{"formula": "TiMo3", "sg": "Cmmm", "case": "(010) face, thickness t = 6.7 Å", "xc": "r2SCAN+SOC", "surface formation energy [J m-2]": 2.83}
{"formula": "CuGaGe", "sg": "F-43m", "case": "(110) face, thickness t = 4.1 Å", "xc": "PET-MAD-S 1.6 (machine-learned potential)", "surface formation energy [J m-2]": 0.88}
{"formula": "FeGaGe", "sg": "Fddd", "case": "(010) face, thickness t = 6.4 Å", "xc": "DFT-PBEsol", "surface formation energy [J m-2]": 1.49}
{"formula": "rhenium trioxide", "sg": "P6/mmm", "case": "(10-10) face, thickness t = 15.4 Å", "xc": "DFT (LDA)", "remark": "doubtful: it includes the strain energy of another functional's geometry", "surface formation energy [J m-2]": 1.36}